Calculated properties

DD-r²SCAN run on 4H-SiC in P63mc, C on Si's site next to Mg on Si's site, on the quasi-cubic site of Si and the quasi-cubic site of Si, net spin 1 μB at charge -1 and 0 μB at charge -2 (remark: such values missed their lab check) finished: lattice relaxation energy in charge state -1, starting from the relaxed structure of charge state -2 = 0.43 eV, SHR in charge state -1, from the geometry of charge state -2 = 5.8, energy of the effective phonon mode at charge -1, 1D configuration coordinate for the -1/-2 transition = 67 meV, lattice relaxation energy in charge state -2, starting from the relaxed structure of charge state -1 = 0.47 eV, SHR in charge state -2, from the geometry of charge state -1 = 6.0, energy of the effective phonon mode at charge -2, 1D configuration coordinate for the -1/-2 transition = 74 meV
DD-r²SCAN run on diamond cubic silicon in Fd-3m, As-Sb pair (AsSi–SbSi), N↑ − N↓ equivalent to 0 μB at q = +2 and 1 μB at q = +1 (remark: the pair isn't bound at some charges; such values missed their lab check) finished: lattice relaxation energy in charge state +2, starting from the relaxed structure of charge state +1 = 0.11 eV, SHR in charge state +2, from the geometry of charge state +1 = 4.4, energy of the effective phonon mode at charge +2, 1D configuration coordinate for the +2/+1 transition = 25 meV, lattice relaxation energy in charge state +1, starting from the relaxed structure of charge state +2 = 0.06 eV, SHR in charge state +1, from the geometry of charge state +2 = 3.3, energy of the effective phonon mode at charge +1, 1D configuration coordinate for the +2/+1 transition = 18 meV
DD-r²SCAN run on monoclinic HfO2 in P21/c, vacancy of O next to a vacancy of O, on the O site with 4 Hf neighbours at a mean 2.20 Å and the O site with 4 Hf neighbours at a mean 2.20 Å, net spin 0 μB at charge 0 and 1 μB at charge -1, in a metastable form at charge 0 (remark: such values missed their lab check) finished: lattice relaxation energy in charge state 0, starting from the relaxed structure of charge state -1 = 0.75 eV, SHR in charge state 0, from the geometry of charge state -1 = 22, energy of the effective phonon mode at charge 0, 1D configuration coordinate for the 0/-1 transition = 25 meV, lattice relaxation energy in charge state -1, starting from the relaxed structure of charge state 0 = 0.71 eV, SHR in charge state -1, from the geometry of charge state 0 = 21, energy of the effective phonon mode at charge -1, 1D configuration coordinate for the 0/-1 transition = 25 meV
hybrid DFT (HSE06) run on IGZO in P2/m, Hf-W pair (HfIn–WIn), ordered cations, on the In site with 6 O neighbours (mean 2.19 Å) and the In site with 6 O neighbours (mean 2.19 Å), spin 1 μB at q = +3 and 2 μB at q = +2, metastable configuration at q = +2 (remark: the pair isn't bound at some charges; from an extrapolated curve; such values missed their lab check) finished: lattice relaxation energy in charge state +2, starting from the relaxed structure of charge state +3 = 1.05 eV, SHR in charge state +2, from the geometry of charge state +3 = 38
hybrid DFT (HSE06) run on wurtzite gallium nitride, F-Mn pair (FN–MnGa), N↑ − N↓ equivalent to 4 μB at q = 0 and 5 μB at q = -1 (remark: one charge is never the lowest (negative U); may be a broken-symmetry spin state; it has rearranged away from the named sites; such values missed their lab check) finished: lattice relaxation energy in charge state 0, starting from the relaxed structure of charge state -1 = 1.27 eV, SHR in charge state 0, from the geometry of charge state -1 = 61, energy of the effective phonon mode at charge 0, 1D configuration coordinate for the 0/-1 transition = 19 meV, energy of the effective phonon mode at charge -1, 1D configuration coordinate for the 0/-1 transition = 22 meV, PL FWHM (0 K, hole capture, initial charge -1) = 0.42 eV
DD-r²SCAN run on rutile (titanium dioxide), Mn replacing Ti (MnTi), N↑ − N↓ equivalent to 3 μB at q = 0 and 4 μB at q = -1 (remark: depends on the cell's size; such values missed their lab check) finished: lattice relaxation energy in charge state 0, starting from the relaxed structure of charge state -1 = 1.07 eV, SHR in charge state 0, from the geometry of charge state -1 = 32, energy of the effective phonon mode at charge 0, 1D configuration coordinate for the 0/-1 transition = 28 meV, lattice relaxation energy in charge state -1, starting from the relaxed structure of charge state 0 = 1.04 eV, SHR in charge state -1, from the geometry of charge state 0 = 31, energy of the effective phonon mode at charge -1, 1D configuration coordinate for the 0/-1 transition = 28 meV
HISS run on alpha-quartz SiO2 in P3221, interstitial B, net spin 1 μB at charge 0 and 0 μB at charge -1, in a metastable form at charge -1 (remark: one charge is never the lowest (negative U); a lower electronic state was found; such values missed their lab check) finished: lattice relaxation energy in charge state 0, starting from the relaxed structure of charge state -1 = 2.70 eV, lattice relaxation energy in charge state -1, starting from the relaxed structure of charge state 0 = 2.30 eV